Computed values

formula, case, functional, remark, isotropic ¹H HFCC [MHz], principal hyperfine parameter Aii of ¹H (smallest in magnitude) [MHz], principal value of A(¹H) with the second-largest magnitude [MHz], A_max(¹H) (hyperfine principal value of largest magnitude) [MHz]
a-InGaZnO4 (cooling rate 3 K/ps), "H atom (neighbours Zn at 1.70 Å (which has 4 O), Zn at 1.83 Å (5 O); nearest O at 2.48 and 2.57 Å) at interstitial H (charge 0; as H on metal; nearest metals Zn at 1.7 Å, Zn at 1.8 Å, Ga at 2.9 Å, Zn at 3.4 Å and Zn at 3.5 Å)", LAK on r2SCAN geometries, a learned potential made the glass; this form is never the stable one in HSE06, 659, 657, 658, 660